| compound | space group | functional | result |
|---|---|---|---|
| CeCr2IO8 | Cmmm | HSE06 | theoretical band gap 0.00 eV |
| Bi3O2(AsO4)2 | P-1 | r²SCAN shifted to the HSE06 gap | refractive index at long wavelengths 2.58; electronic permittivity 6.67; refractive index at 589 nm 1.93; birefringence at long wavelengths 0.462; birefringence at 589 nm 0.476; onset of direct absorption at 1 per μm 1.00 eV |
| Pd4As3Se5 | R3 | r2SCAN | energy of formation -0.35 eV per atom |
| RbKTe5 | Cm | r²SCAN+rVV10 | energy above hull 0.0 meV/atom; cohesive energy 2.67 eV/atom; density 4.80 g/cm³; formation energy with spin-orbit coupling -0.627 eV/atom |
| Ba2AlSnSe5 | Cmc2_1 | HSE06 | theoretical band gap with spin-orbit coupling 0.00 eV |
| Na2ScNpTe4 | P2/m | r²SCAN+rVV10 | mean Bader charge (Na) 0.85 e; mean Bader charge (Sc) 1.72 e; mean Bader charge (Np) 1.66 e; mean Bader charge (Te) -1.27 e |
| YCoS3 | Pnma | r2SCAN | mean Bader charge (Y) 2.01 e; mean Bader charge (Co) 0.79 e; mean Bader charge (S) -0.93 e |
| Ca2SnO4 (calcium orthostannate) | Imma | r2SCAN | electron density of states mass 0.39 m_e; effective density of conduction states at 300 K 6e+18 per cm³; distance to the next conduction band 2.23 eV; hole mass 1.8 m_e; hole density of states mass 1.9 m_e; effective density of valence states at 300 K 6.5e+19 per cm³ |
| Tl2OsCl6 (thallium hexachloroosmate) | I4/mmm | r²SCAN+rVV10 | largest spin moment within a sphere 1.14 μB |
| WPd3 | Pmmn | r2SCAN | reflectance (450 nm) 62 %; reflectance (550 nm) 61 %; reflectance (633 nm) 59 %; reflectance (650 nm) 59 % |
| Sr3Pd6Ga2 | Im-3m | r2SCAN | states at the Fermi level per eV per atom of its element (Sr 4d) 0.45; states at the Fermi level per eV per atom of its element (Pd 4d) 0.19; states at the Fermi level per eV per atom of its element (Ga 4s) 0.047; states at the Fermi level per eV per atom of its element (Ga 4p) 0.48 |
| La3HfN4 | Pmn2_1 | r2SCAN | net spin moment (with spin-orbit coupling) 0.78 μB per formula unit |